{"compound": "D022 NbPd3", "space_group": "I4/mmm, tetragonal", "system": "Ti_{Pd} (site 2 of 2), 1 in 27", "method": "DFT-PBEsol", "substitution energy E_sub [eV]": 0.71}
{"compound": "(100)-oriented monoclinic KAlTi2O6 surface", "space_group": "C2/c, monoclinic", "system": "8.4 Å film", "method": "DFT-PBEsol", "electron affinity (EA) [eV]": 3.88}
{"compound": "monoclinic LuGaC", "space_group": "P2_1/m, monoclinic", "method": "PET-MAD-S 1.6 (machine-learned potential)", "volume per atom [Å^3/atom]": 14.8}
{"compound": "rhombohedral La3SeO3", "space_group": "R-3, rhombohedral", "system": "N_{O}, 16.7% N", "method": "mBJ", "theoretical energy gap between occupied and unoccupied states [eV]": 1.658}
{"compound": "monoclinic AgGaP2S6", "space_group": "C2, monoclinic", "system": "2D sheet, 2 layers", "method": "HSE06+D3", "CBM effective mass [mₑ]": 0.40}
{"compound": "tetragonal Ca2Sn2AsP", "space_group": "P4mm, tetragonal", "method": "DFT-PBEsol", "remark": "without LO-TO splitting", "highest Γ-point phonon frequency [1/cm]": 333}
{"compound": "tetragonal AgAl6", "space_group": "I4/mmm, tetragonal", "system": "v_{Al}^{0} (site 1 of 3), 35-atom cell, Ag-rich", "method": "DFT (LDA)", "energy of formation [eV]": 0.64}
{"compound": "(110)-oriented tetragonal CdSn3Se4 surface", "space_group": "P4/mmm, tetragonal", "system": "5.9 Å film", "method": "DFT-r2SCAN", "ionization energy [eV]": 4.42}